G0W0+BSE gives Ca2ZnO3 [Cc] a refractive index at 589 nm with excitons of 1.862.